Compound; Space group; System; Method; Ionization potential (IP) [eV]
Ba2HgO2Br2(010) slab; C2/m; film 4.2 angstroms in thickness; r2SCAN+D4; 6.2
MgAu2F8; C2/m; two-dimensional structure, 1L; LDA; 8.1
K2CdCl4; C2/m; (100) surface, 5.7 Å film; LDA; 6.1
CaLaAgTe3(010) slab; P2_1/m; film 10.8 angstroms in thickness; PBEsol+D3(BJ); 4.7